HISS run on monoclinic bismuth indium telluride BiInTe₃ in P2₁/m finished: calculated smallest direct gap = 1.050 eV
PBEsol+DMFT run on monoclinic zirconium tungsten titanium telluride Zr₂WTiTe₈ in C2/m finished: largest lasting moment of a d shell in the paramagnet = 0.117 μB, largest instantaneous moment of a d shell = 1.567 μB, mass enhancement of the quasiparticles = 1.026